According to PET-MAD-S 1.6 (machine-learned potential), a neutral missing barium atom (4-fold site) in Ba$_5$BiAs$_2$ [I4/mcm] (relative to the pure elements, supercell of 32 atoms) has a defect formation enthalpy ΔH$_f$ of 1.13 eV.

At the DFT-PBEsol level, aluminum-site germanium in In$_2$GaAlAs$_4$ [R3m] (1-in-4 replacement) shows a calculated energy gap between occupied and unoccupied states of 0.000 eV.